{"formula": "zinc-blende ZnSe", "sg": "No. 216", "case": "Se self-interstitial, charge 0", "xc": "r²SCAN", "2-atom average of the Se net atomic charge (Bader) at 1.2 Å from the defect center [e]": -0.47, "2-atom average of the Zn net atomic charge (Bader) at 2.6 Å from the defect center [e]": 0.82, "2-atom average of the Zn net atomic charge (Bader) at 3.0 Å from the defect center [e]": 0.78, "2-atom average of the Se net atomic charge (Bader) at 3.8 Å from the defect center [e]": -0.78, "2-atom average of the Se net atomic charge (Bader) at 4.1 Å from the defect center [e]": -0.79, "4-atom average of the Se net atomic charge (Bader) at 4.2 Å from the defect center [e]": -0.79}